Computed values

Task: estimate the LC-ωPBE-D3(BJ)/SMD//B3LYP-D4 result for aqueous Si-Sn oxidation by CH3CO3H (SiGeSn cluster model: Si(OH)3-SnH3) (extra explicit H2O: 3, etchant: 1 M, path: alternative to the lowest found, mechanism: one-step oxidation) (remark: this method missed its lab check).
Answer: ΔG‡ at 25 °C (maximum rise in G from the reactants or any prior minimum) 80.3 kJ/mol